First-principles data

Crystal	Space group	Theory	Result
SnZnAu6	C2/m	r²SCAN	minimum Au–Zn interatomic distance 2.65 angstrom; minimum Au–Sn interatomic distance 2.92 angstrom
Y2ScNiCu2Al3	Amm2	r²SCAN	minimum Ni–Al interatomic distance 2.49 angstrom; minimum Cu–Al interatomic distance 2.66 angstrom; minimum Sc–Cu interatomic distance 2.78 angstrom; minimum Y–Cu interatomic distance 2.87 angstrom
YNa2KBr6	R3	r2SCAN+rVV10	minimum Y–Br interatomic distance 2.80 angstrom; minimum Na–Br interatomic distance 2.87 angstrom; minimum K–Br interatomic distance 3.15 angstrom
CoFr2S2	Ibam	r2SCAN+rVV10	minimum Co–S interatomic distance 2.33 angstrom; minimum Fr–S interatomic distance 3.51 angstrom